Computed values

gallium selenide, 2D slab
functional: HSE06@PBE
electron affinity (EA): 3.5 eV

tin disulfide, 2D slab
functional: PBE+D3(BJ)
electron affinity (EA): 5.2 eV

bismuth telluride, 2D slab, two layers, parallel, Te over a deeper Te
functional: hybrid DFT (HSE06)
electron affinity (EA): 4.3 eV

cadmium fluoride, 2D slab, two layers, turned 180°, F over F
functional: r2SCAN+rVV10
electron affinity (EA): 5.0 eV

Bi2SeTe2, 2D slab, two layers, turned 180°, Te over Se
functional: r2SCAN+D3(BJ)
remark: doubtful
electron affinity (EA): 5.2 eV

InGaSTe, sheet, two layers, turned 180°, S over Ga
functional: DFT (LDA)
remark: doubtful
electron affinity (EA): 4.1 eV

tungsten disulfide, 2D slab, two layers, parallel, S over W
functional: RPBE
remark: doubtful
electron affinity (EA): 3.8 eV

ScSbSeTe2, sheet, two layers, turned 180°, Se over a deeper Te
functional: r2SCAN+rVV10
remark: doubtful
electron affinity (EA): 5.6 eV